Calculated properties

[PET-OMat-S (machine-learned potential)] MgTi2TaO6 (R3), -0.8% biaxial strain in the (0001) plane: volume = 10.9 Å³ per atom
[r2SCAN meta-GGA] SrNiCoSn₂ (P4/nmm, #129), -1% biaxial strain in the (001) plane: volume = 20.5 Å³ per atom
[DFT-LDA] AlB4NP4 (R3m), at 10 GPa: density of states within about 0.2 eV of the Fermi level = 0.206 states/eV per atom
[GGA-PBEsol] SrMgGa4 (P-6m2): bulk modulus = 51 GPa
[GGA-PBEsol] B2 VRu (Pm-3m), +1.2% uniaxial strain along [111]: density of states within about 0.2 eV of the Fermi level = 1.663 states/eV per atom, mean Fermi velocity = 2.991 10⁵ m/s, energy relative to the unstrained cell = 1.565 meV/atom, uniaxial stress, positive in tension = 3.374 GPa
[rev-vdW-DF2] Ag₂SnCl₆ (R3̄, #148), -1% biaxial strain in the (0001) plane (remark: doubtful): hole mass (harmonic mean over directions) = 1.928 m_e
[HSE06 hybrid DFT] Mg2Pt2ZnIn (P-4m2): volume = 20.0 Å³ per atom
[PET-MAD-S 1.6 (machine-learned potential)] SnSi₈C (R3m, #160): shear modulus (Hill average) = 47.79 GPa, Young's modulus (Hill average) = 121.4 GPa, elastic constant C11 = 142.5 GPa, elastic constant C12 = 55.18 GPa, elastic constant C13 = 50.39 GPa, elastic constant C33 = 203.8 GPa
[MACE-MPA-0+D3(BJ) (machine-learned potential)] Ag₂CdSiSe₄ (Pmn2₁, #31): formation energy = -0.34 eV per atom
[r2SCAN meta-GGA] CaCoNi₂Ga₄ (R3̄m, #166) (remark: doubtful: it includes the strain energy of another functional's geometry): formation energy = -0.38 eV per atom
[WC] PtCuGaZn (F4̄3m, #216): calculated band gap = 0.00 eV
[rVV10] Pt₂PdSe₆ (P3̄1c, #163): volume = 21.7 Å³ per atom
[r2SCAN meta-GGA] MoMnF₅ (C2/c, #15): volume = 14.3 Å³ per atom
[GGA-PBEsol] dialuminum tritelluride (Imm2, #44), on the lattice of Ga2Te3: elastic Debye temperature = 207.7 K
[SevenNet-0 (machine-learned potential)] MnNi₁₀ (C2/m, #12), +3.6% uniaxial strain along [010], other dimensions held: energy relative to the unstrained cell = 9.979 meV/atom, uniaxial stress, positive in tension = 7.969 GPa
[r2SCAN+D3(BJ)] 2H-NbSe2 (P63/mmc), +1% uniaxial strain along [11-20]: lattice constant a = 3.459 Å, lattice constant c = 12.88 Å, density = 6.200 g/cm³, mean distance to the nearest neighbour = 2.595 Å, shortest distance from Se to its first shell of neighbours = 2.595 Å, longest distance from Se to its first shell of neighbours = 2.603 Å [experimental value: unstrained NbSe2 (2H, P63/mmc): a = 3.45 Å; unstrained NbSe2 (hexagonal, P63/mmc): density 6.3 g/cm³ (298 K)]
[optB88-vdW] Sr₃Sc₂O₆ (I4/mmm, #139), +4.5% shear strain between [100] and [001]: mean electron effective mass = 1.37 electron masses
[GGA-PBEsol] LaSO (Cmce), +2.4% shear strain between [100] and [001]: lowest optical phonon at the zone centre (negative if imaginary) = 64.24 cm⁻¹, mean electronic relative permittivity = 6.072, long-wavelength refractive index (mean over directions) = 2.464
[GGA-PBEsol] NbFeIrNi (Pmmm), spins parallel: density of states within about 0.4 eV of the Fermi level = 0.654 states/eV per atom, spin polarisation near the Fermi level = -36.89 %, largest spin moment on one atom = 1.717 μB
[HSE06 hybrid DFT] Ca₃PbSe₄ (Imma, #74): density = 4.912 g/cm³, mean distance to the nearest neighbour = 2.975 Å, lattice constant a = 6.017 Å, lattice constant b = 6.019 Å, lattice constant c = 24.02 Å
[GGA-PBEsol] BaSrScFeO₆ (F4̄3m, #216) (remark: not the ground state): formation energy = -2.60 eV per atom
[HSE06 hybrid DFT] C4H7BrINTe2 (Cc), +1% uniaxial strain along [001]: calculated smallest direct gap = 2.792 eV, hole mass (harmonic mean over directions) = 2.357 m_e, energy relative to the unstrained cell = 0.051 meV/atom, uniaxial stress, positive in tension = 0.050 GPa
[r2SCAN meta-GGA] Hf₄Pd (I4/mmm, #139): density = 13.26 g/cm³, mean distance to the nearest neighbour = 2.954 Å, lattice constant a = 3.206 Å, lattice constant c = 19.98 Å, mean distance from the Hf site to its 14 nearest neighbours = 3.244 Å
[r2SCAN meta-GGA] YGaSn (P6/mmm, #191): density of states within about 0.2 eV of the Fermi level = 0.417 states/eV per atom